Simulation summary

| crystal | system | method | remark | thermochemical threshold at 0 K [eV] |
|---|---|---|---|---|
| ionizing collision of an electron with a free SiBrI<sub>3</sub> molecule producing SiBrI<sub>2</sub> + I⁺ + 2e | - | PBE0-D3(BJ)//ωB97X-D3(BJ) | not checked against measurements | 13.18 |
| the gas-phase ion-pair formation e⁻ + GaHEt2 → GaHEt⁺ + C2H5⁻ + e⁻ | - | CCSD(T)//ωB97X-D3(BJ) | not checked against measurements | 9.62 |
| gas-phase ion-pair formation e⁻ + HfF4(NHMe2) → HfF3(NHMe2)⁺ + F⁻ + e⁻ | - | B2GP-PLYP-D3(BJ)//ωB97X-D3(BJ) | not checked against measurements | 9.14 |
| the gas-phase ion-pair formation e⁻ + TaO2Br → TaO2⁺ + Br⁻ + e⁻ | - | B2GP-PLYP-D3(BJ)//ωB97X-D3(BJ) | not checked against measurements | 9.30 |
| gas-phase dissociative ionization e⁻ + nBuSH → CH3CH2CH2CH2S + H⁺ + 2 e⁻ | parent molecule: 1-butanethiol | r2SCAN-D4//ωB97X-D3(BJ) | not checked against measurements | 17.15 |
| the gas-phase dissociative electron attachment e⁻ + AlH3(AsH3) → AlH3⁻ + AsH3 | - | PBE0-D3(BJ)//ωB97X-D3(BJ) | not checked against measurements | 0.04 |
| ionizing electron–Ir(CO)<sub>4</sub> collision in the gas phase that yields the Ir(CO)<sub>3</sub> cation, a neutral CO fragment and 2 free electrons | - | PBE0-D3(BJ)//ωB97X-D3(BJ) | not checked against measurements | 9.34 |
| gas-phase ion-pair formation e⁻ + AlMe(nPr) → Al(nPr)⁺ + CH3⁻ + e⁻ | - | r2SCAN-D4//ωB97X-D3(BJ) | not checked against measurements | 9.27 |
| electron-induced heterolytic dissociation CH<sub>3</sub>CF<sub>3</sub> → CF<sub>3</sub>⁻ + CH<sub>3</sub>⁺ in the gas phase | parent molecule: 1,1,1-trifluoroethane | ωB97M-V//ωB97X-D3(BJ) | not checked against measurements | 12.33 |
| the gas-phase dissociative electron attachment e⁻ + GeCl2(OMe2) → GeCl(OMe2) + Cl⁻ | - | r2SCAN-D4//ωB97X-D3(BJ) | not checked against measurements | 0.58 |
| gas-phase DEA channel Mo(NH<sub>2</sub>) + e⁻ → Mo⁻ + NH<sub>2</sub> | - | B2GP-PLYP-D3(BJ)//ωB97X-D3(BJ) | not checked against measurements; a structure keeps a stray imaginary mode | 2.20 |
| gas-phase negative ion formation via e⁻ + SO<sub>2</sub>(OH) → SO(OH)⁻ + O | - | r2SCAN-D4//ωB97X-D3(BJ) | not checked against measurements | 3.16 |
| dissociative electron attachment to gas-phase RuH<sub>4</sub> yielding H⁻ and RuH<sub>3</sub> | - | PBE0-D3(BJ)//ωB97X-D3(BJ) | not checked against measurements | 2.20 |
| gas-phase ion-pair formation e⁻ + CH2NMe2 → MeN=CH2⁺ + CH3⁻ + e⁻ | parent molecule: dimethylaminomethyl radical | ωB97M-V//ωB97X-D3(BJ) | not checked against measurements | 9.81 |
| gas-phase ion-pair formation e⁻ + InMe3(CO) → InMe2(CO)⁺ + CH3⁻ + e⁻ | - | CCSD(T)//ωB97X-D3(BJ) | not checked against measurements | 8.33 |
| gas-phase dissociative ionization e⁻ + AlCl(NHMe) → Al(NHMe) + Cl⁺ + 2 e⁻ | - | ωB97M-V//ωB97X-D3(BJ) | not checked against measurements | 16.20 |
| gas-phase negative ion formation via e⁻ + ReCl<sub>5</sub> → ReCl<sub>4</sub>⁻ + Cl | - | ωB97M-V//ωB97X-D3(BJ) | not checked against measurements; far from the other functionals | -1.11 |
| gas-phase ion-pair formation e⁻ + PCl2(NEtMe) → PCl2⁻ + NEtMe⁺ (rearranged) + e⁻ | - | r2SCAN-D4//ωB97X-D3(BJ) | not checked against measurements | 6.72 |
| gas-phase dissociative ionization e⁻ + GaCl3(py) → GaCl3 + pyridine⁺ + 2 e⁻ | py: pyridine | r2SCAN-D4//ωB97X-D3(BJ) | not checked against measurements | 10.33 |
| ionizing collision of an electron with a free TiFCl<sub>2</sub> molecule producing TiFCl + Cl⁺ + 2e | - | CCSD(T)//ωB97X-D3(BJ) | not checked against measurements | 17.68 |
| gas-phase dissociative electron attachment e⁻ + RuCpEt → RuCp + C2H5⁻ | - | ωB97M-V//ωB97X-D3(BJ) | not checked against measurements | 3.29 |
| the gas-phase dissociative ionization e⁻ + Cr(CO)6 → Cr(CO)5 + CO⁺ + 2 e⁻ | - | r2SCAN-D4//ωB97X-D3(BJ) | - | 15.77 |
| the gas-phase dissociative electron attachment e⁻ + TaMeCl4 → TaCl4 + CH3⁻ | - | PBE0-D3(BJ)//ωB97X-D3(BJ) | not checked against measurements | 2.39 |
| ionizing electron–Mo(C2H4)(CO)3 collision in the gas phase that yields the Mo(CO)3 cation, a neutral C2H4 fragment and 2 free electrons | - | ωB97M-V//ωB97X-D3(BJ) | not checked against measurements; far from the other functionals | 8.96 |
| gas-phase dissociative electron attachment e⁻ + Si(OH)(OtBu)2 → Si(OH)(OtBu) + OtBu⁻ | - | ωB97M-V//ωB97X-D3(BJ) | not checked against measurements | 0.99 |
| gas-phase dissociative electron attachment e⁻ + SnH3(NHMe) → SnH3 + NHMe⁻ | - | ωB97M-V//ωB97X-D3(BJ) | not checked against measurements | 2.40 |
| gas-phase dissociative electron attachment e⁻ + GeH3(tBu) → GeH3⁻ + tBu | - | PBE0-D3(BJ)//ωB97X-D3(BJ) | not checked against measurements | 1.21 |
| gas-phase ion-pair formation e⁻ + AlBr3(SMe2) → AlBr3⁻ + Me2S⁺ + e⁻ | - | PBE0-D3(BJ)//ωB97X-D3(BJ) | not checked against measurements | 8.14 |
| gas-phase dissociative electron attachment e⁻ + ZnCl2(NHMe2) → ZnCl2⁻ + HNMe2 | - | ωB97M-V//ωB97X-D3(BJ) | not checked against measurements | -0.05 |
| dissociative electron attachment to gas-phase NiI<sub>2</sub> yielding I⁻ and NiI | - | ωB97M-V//ωB97X-D3(BJ) | not checked against measurements | -0.70 |
| gas-phase ion-pair formation e⁻ + Sn(iPr)(NMe2)2 → Sn(NMe2)2⁻ + iPr⁺ + e⁻ | - | ωB97M-V//ωB97X-D3(BJ) | not checked against measurements | 7.43 |
| the gas-phase dissociative electron attachment e⁻ + NbO(NH2) → Nb(NH2) + O⁻ | - | CCSD(T)//ωB97X-D3(BJ) | not checked against measurements; some of this molecule's thresholds have a large triples correction | 6.07 |